Computed values

Calculations on NiAuSn6 (R-3) with DFT-PBEsol (remark: without LO-TO splitting) yield a highest optical phonon frequency at Γ of 234 cm^-1.

Calculations on Ca5ZnO6 (C2/m) with PBEsol+U yield a m_e* of 0.39 m_e.